{"compound": "double perovskite Sr2InOsO6", "method": "HSE", "magnetic moment [μ_B/atom]": 0.0}
{"compound": "ilmenite-type CuVO3", "space_group": "R-3", "method": "r2SCAN+U", "magnetic moment [μ_B/atom]": 0.0}
{"compound": "Co8Pt3", "space_group": "C2/m", "method": "r²SCAN", "magnetic moment [μ_B/atom]": 1.5}
{"compound": "Co2NbGa", "space_group": "Fm-3m", "method": "r²SCAN", "magnetic moment [μ_B/atom]": 0.5, "experimental value": "saturation moment per atom = 0.347 μB (at 4.2 or 5 K)"}
{"compound": "irarsite (IrAsS)", "space_group": "P213", "method": "r²SCAN", "magnetic moment [μ_B/atom]": 0.0}
{"compound": "Cr6O11", "space_group": "P-1", "method": "r2SCAN+U+rVV10", "magnetic moment [μ_B/atom]": 0.8}
{"compound": "Mg2Cu", "space_group": "Fddd", "method": "r²SCAN", "magnetic moment [μ_B/atom]": 0.0}
{"compound": "NaCl-type LuSe", "method": "r²SCAN", "magnetic moment [μ_B/atom]": 0.0}
{"compound": "cubic BaSnO3", "space_group": "Pm-3m", "method": "r²SCAN", "magnetic moment [μ_B/atom]": 0.0}
{"compound": "Ag2CdSnTe4", "space_group": "I-4", "method": "r2SCAN+rVV10", "magnetic moment [μ_B/atom]": 0.0}
{"compound": "Mn2VSbO6", "space_group": "Pnma", "method": "r2SCAN+U", "magnetic moment [μ_B/atom]": 0.0}
{"compound": "LiBaBO3", "space_group": "P21/c", "method": "r²SCAN", "magnetic moment [μ_B/atom]": 0.0}
{"compound": "Sc5ZrCu4", "space_group": "P4mm", "method": "r²SCAN", "remark": "the magnetic order is undecided", "magnetic moment [μ_B/atom]": 0.1}
{"compound": "uzonite (As4S5)", "method": "HSE06+D3", "magnetic moment [μ_B/atom]": 0.0}
{"compound": "K2NaAlAs2", "space_group": "Ibam", "method": "r²SCAN", "magnetic moment [μ_B/atom]": 0.0}
{"compound": "ZrFe4Si2", "space_group": "Pnnm", "method": "r²SCAN", "magnetic moment [μ_B/atom]": 1.3}
{"compound": "CaTiTeO6", "space_group": "P312", "method": "r²SCAN", "magnetic moment [μ_B/atom]": 0.0}
{"compound": "Cu2MoSe4", "space_group": "I-42m", "method": "r²SCAN", "magnetic moment [μ_B/atom]": 0.0}
{"compound": "Li2FeTiO4", "space_group": "Cm", "method": "HSE", "magnetic moment [μ_B/atom]": 0.0}
{"compound": "NbV2P", "space_group": "Cmcm", "method": "r²SCAN", "magnetic moment [μ_B/atom]": 0.0}
{"compound": "TiV2O7", "space_group": "Pa-3", "method": "r2SCANh", "magnetic moment [μ_B/atom]": 0.0}
{"compound": "In4Ge3O12", "space_group": "P-1", "method": "r2SCAN+rVV10", "magnetic moment [μ_B/atom]": 0.0}
{"compound": "PmCu", "space_group": "Cmcm", "method": "r²SCAN", "remark": "4f moments left out", "magnetic moment [μ_B/atom]": 0.0}
{"compound": "Mg2MnWO6", "space_group": "R3", "method": "r2SCAN+U", "magnetic moment [μ_B/atom]": 0.0}